{"compound": "wurtzite GaN with Zn on 16.7% of the cation sites and Si on 16.7% of the cation sites", "system": "(0001) film at -2% biaxial strain, one quasi-random Ga32Zn8Si8N48 cell, uniform polarization reversal through the layered hexagonal structure", "method": "r²SCAN+rVV10", "mean anion displacement relative to the cations [Å]": 1.337, "effective charge of an anion over its travel [e]": -2.91}
{"compound": "Pca21 HfO2 with S replacing 1.56% of the anions", "system": "fully relaxed Hf32O63S supercell", "method": "DFT-HSE06", "remark": "not checked against measurements", "unit-cell edge length a [Å]": 5.262, "lattice parameter b [Å]": 5.054, "lattice constant c [Å]": 5.070}
{"compound": "O dangling bond (one Si back-bond) near the a-SiO2/1L-MoS2 interface", "system": "at a depth of 1.1 Å in amorphous SiO2 from interface 1", "method": "r²SCAN+rVV10", "remark": "one site in one model; shallow levels aren't counted; a charge that is stable in HSE06 wasn't tried in r2SCAN", "charge state stable throughout the bandgap of single-layer MoS2 [e]": -1}
{"compound": "AlSb", "space_group": "F-43m", "system": "recoiling Sb atom, one simulation of a primary knock-on atom with 4 bonds to aluminum, 0 K cell of 144 atoms, launched with 10.9 eV roughly 3° off [-1-1-1] and 3° from head-on toward a bonded neighbor, launch line passing 0.1 Å from the aluminum atom 2.7 Å ahead", "method": "RPBE on r²SCAN geometries", "remark": "not checked against measurements", "stored defect energy after relaxation [eV]": 3.88}
{"compound": "cubic Y2O3", "space_group": "Ia-3", "system": "N on O's site next to Si on Y's site, charge -2, C1 symmetry, local vibrational mode: the highest of 3, mainly a stretch of Si-N", "method": "DFT-r2SCAN", "remark": "its lab check passed, but had no case like this", "mode frequency (harmonic) [cm⁻¹]": 869, "harmonic frequency ω with nitrogen-15 substituted for the defect's nitrogen-14 atom [cm⁻¹]": 849, "harmonic vibrational frequency with silicon-30 substituted for the defect's silicon-28 atom [cm⁻¹]": 861}
{"compound": "interstitial O near the interface of HfO2/SiO2 on Si(110)", "system": "0.7 Å into the amorphous SiO2 from interface 1, the upper (110) face of Si against SiO2, bonded to 2 Si at charge 0, bonded to 2 Si at charge -2, Fermi level at the VBM of Si, against O2 molecules", "method": "DFT-HSE06", "remark": "one site in one model; the defect moves or rebonds away from this site; not checked against measurements", "E_f (q = 0) [eV]": -3.94}
{"compound": "a-Nb2O5", "system": "reaction Nb-O + NH3 → Nb-NH2 + H-O of one molecule with one Nb-O bond, single 1.84 Å bond picked for low TS energy, attacked Nb 5-fold coordinated by O, leaving O 2-fold coordinated by Nb, bond angle at that O 132°", "method": "r²SCAN+rVV10", "remark": "not checked against measurements; a learned potential made the glass; other bonds change too; the search is unsure in glasses with a metal", "pre-reactive complex energy relative to the separated reactants (free molecule and empty glass) [eV]": -1.47}
{"compound": "a-In–Ga–Zn–O with cation ratio In:Ga:Zn = 2:3:1", "system": "O atom (bonded to 1 In and 2 Ga; to 2 In and 2 Ga without the defect; 2.17 Å from the defect) at an O vacancy (charge 0; the missing O was bonded to 2 In and 2 Ga; nearest metals In at 1.9 Å, Ga at 1.9 Å, Ga at 2.4 Å, In at 2.4 Å and In at 3.6 Å)", "method": "HSE06 on r²SCAN geometries", "remark": "such values missed their lab check; a learned potential made the glass", "nuclear quadrupole coupling constant C_Q of ¹⁷O [MHz]": 5.68}